DFT results

| formula | space group | system | method | remark | net spin moment of the cell [μB] | largest spin moment on one atom [μB] |
|---|---|---|---|---|---|---|
| ordered Zr0.25Ti0.75O2 | Pm | Nb_Ti (site 3 of 3), 1 in 6 | optB88-vdW | doubtful: the moment doesn't fit the electron count, so bands are partly filled on this k-mesh | 0.551 | 0.153 |